Calculated properties

SG4 predicts that Sr2SH2 [P-3m1] (+6.75% shear strain between [1-100] and [0001]) has a median optical excitation energy of 6.293 eV, a strain energy of 9.270 meV atom⁻¹ and a τ of 2.151 GPa.
Experiment gives unstrained Ga2S3 (Cc) a band gap of 3.4 eV. GGA-PBEsol predicts that Ga2S3 [#8] (+0.8% [001] uniaxial strain) has a theoretical direct gap E_g,dir of 1.281 eV.
GGA-PBEsol predicts that Sc4AgMg2In [#166] has a N(E) within ~0.2 eV of E_F of 0.976 states/eV per atom.
r2SCAN+D3(BJ)-ATM predicts that ZnGaAsS [R3m] (+0.8% biaxial strain in the (0001) plane) has a volume of 21 Å³/atom.
mBEEF predicts that LaMn2GeSi [#107] (ferromagnetic (001) planes stacked antiferromagnetically) (remark: doubtful: it includes the strain energy of another functional's geometry) has an energy referenced to the solution from a ferromagnetic initial guess of -9.84 meV per Mn atom.
HSEsol predicts that HfTiGe2O8 [#12] has a theoretical direct gap E_g,dir of 3.039 eV.
WC predicts that Cu2TiS3 [#9] (with the lattice vectors of Cu2SnS3) has a theoretical direct gap E_g,dir of 0.741 eV.
GGA-PBEsol gives VPd5Te [P4/mmm] (-1.5% uniaxial strain along [001]) a mean strain normal to the load axis of 0.614 %.